Simulation summary

formula, space group, case, theory, remark, result
bare (0001) face of ruthenium, -, "reaction thiophene → C4H3S* + H* (by C-H scission), 1.01 nm² supercell, gas pressure 10 Pa", transition-state theory on r²SCAN+rVV10, this method missed its lab check on sticking probabilities; assumes that the H is carried off; with estimated vibrations, "log10 of the net rate per site in s⁻¹ at 150 °C, for this reaction in the absence of competing ones 4.2; log10 of the net rate per site in s⁻¹ at 250 °C, for this reaction in the absence of competing ones 4.4; log10 of the net rate per site in s⁻¹ at 350 °C, for this reaction in the absence of competing ones 4.4; log10 of the net rate per site in s⁻¹ at 450 °C, for this reaction in the absence of competing ones 4.3"
Ni_Ir defect 0.3 Å beneath the Al/Ir-terminated (110) surface of IrAl, -, -, BEEF-vdW on rescaled rev-vdW-DF2 geometries, the same calculation in rev-vdW-DF2 missed its lab check on pure metals, "energy of substituting an atom from ferromagnetic solid nickel for iridium, with the removed atom going to solid iridium 0.47 eV; energy change on moving the impurity to this site from an equivalent site 4.4 Å below the surface -0.28 eV"
individual Cu atom on the (100) surface of Ni, -, -, r²SCAN+rVV10, this method missed its lab check on barriers, hopping barrier along the easiest diffusion direction 0.582 eV
beta-Si3N4, P63/m, "C on Si's site next to C on Si's site, charge +1, spin 1/2, about Cs symmetry, nucleus: Si with 4 N at 1.73 to 1.79 Å, 1.79 Å from the atom with the most spin", DD-PBE0 on HSE06 geometries, -, N↑ − N↓ in the atom's Voronoi cell 0.005 electrons
"aniline adsorbed on fluorinated anatase TiO2(101), with 5.2 terminal F and 5.2 bridging F per nm²", -, "intact molecule, surface coverage 0.86 nm^-2", r²SCAN+rVV10, "not checked against measurements; the gap nearly closes, so it's sensitive to the cell and method", "E_slab+ads − E_slab − E_ads,free -0.97 eV"
"AlN(10-10) fully covered with Al-NH2 and N-H groups (one NH2 per top Al, one H per top N)", -, "Cl atom (in AlCl2; bonded to Al; accepting 3 H bonds from N; one of 2 alike) of the adsorbed product of the step N-H* + AlCl3 → N-AlCl2* + HCl, 1.08 nm⁻² coverage", PBEsol ΔSCF on r²SCAN+rVV10 geometries, not checked against measurements; the product may have lower forms, Cl 2p3/2 binding energy shift relative to Cl bonded to Al in gas-phase AlCl3 -2.93 eV
I atom loss from gaseous AsI3 to form AsI2, -, -, CCSD(T)//ωB97X-D3(BJ), not checked against measurements, ΔE_diss(0 K) 1.79 eV
amorphous In-Ga-Zn-O (In:Ga:Zn = 3:1:1), -, "O atom (bonded to 2 In and 2 Ga; to 2 In and 1 Ga without the defect; 3.44 Å from the defect) at an O vacancy holding one H (charge -1; as H on metal; the missing O was bonded to 2 In and 1 Zn; nearest metals Ga at 1.1 Å, Zn at 1.8 Å, Zn at 2.0 Å, In at 3.3 Å and Zn at 3.4 Å)", LAK on r²SCAN geometries, "such values missed their lab check; a learned potential made the glass; it may ionize in a larger cell; metals trap two of the electrons, and in HSE06 such forms are almost never as stable as charge +1", NQCC C_Q for ¹⁷O 2.29 MHz
reaction Mo(PF3)6(g) + Si2Cl6(g) + 3 H2(g) → MoSi2(s) + 6 PF3(g) + 6 HCl(g), -, -, RPBE//rev-vdW-DF2, "this method missed its lab check, putting depositions too far uphill", "reaction energy (electronic) 4.46 eV; free energy change of the reaction at 200 °C, 1 bar of each gas -1.35 eV; free energy change of the reaction at 300 °C, 1 bar of each gas -2.46 eV; free energy change of the reaction at 400 °C, 1 bar of each gas -3.55 eV"
F atom loss from gaseous SiFCl to form SiCl, -, -, r²SCAN-D4//ωB97X-D3(BJ), not checked against measurements, ΔE_diss(0 K) 6.24 eV
amorphous InGaZnO4 of low density (5.53 g/cm³), -, "In atom (bonded to 6 O; 2.59 Å from the defect) at an O vacancy (charge +2; the missing O was bonded to 2 In, 1 Ga and 1 Zn; nearest metals Zn at 2.2 Å, In at 2.5 Å, In at 2.6 Å, Ga at 3.0 Å and Ga at 3.3 Å)", LAK on r²SCAN geometries, "such values missed their lab check, which had only other elements; a learned potential made the glass; includes a lasting rearrangement of the glass", ¹¹⁵In NMR quadrupolar coupling parameter C_Q -253 MHz
oxygen vacancy in amorphous indium–gallium–zinc oxide (In:Ga:Zn atomic ratio 1:3:6), -, "sample #6, 154 atoms", HSE06 (relaxed in HSE06), a learned potential made the glass; not checked against measurements; the RPA puts such levels lower in energy, "depth of the thermodynamic transition level ε(+2/0) below the CBM, using the most stable site for each charge 0.06 eV"